DFT results

rev-vdW-DF2 gives the band of the bend of OH bonded to Si (mixed with the motion of the slab's own bonds; the lower in wavenumber of 2 such; one mode per cell) at the reacting site after the step O-HfCl3* + MeNH2 → O-HfCl2(NHMe)* + HCl (earlier: HfCl4 binds at O-H and loses Cl as HCl) on α-cristobalite SiO2(101) with 4.9 single silanols per nm² (1.6 nm² cell) (remark: such values missed their lab check in r2SCAN+rVV10; the product may have lower forms; less sure, as it couples to atoms that were held) a harmonic vibrational frequency of 850 cm⁻¹.